{"formula": "amorphous InGaZnO4 of low density (5.24 g/cm³)", "case": "In atom (bonded to 5 O; 3.43 Å from the defect) at an O vacancy (charge 0; the missing O was bonded to 2 In and 1 Ga; nearest metals In at 1.7 Å, In at 1.8 Å, Ga at 2.2 Å, Ga at 2.9 Å and In at 3.4 Å)", "xc": "LAK on r2SCAN geometries", "remark": "such values missed their lab check, which had only other elements; a learned potential made the glass", "quadrupole coupling constant C_Q of ¹¹⁵In [MHz]": -375}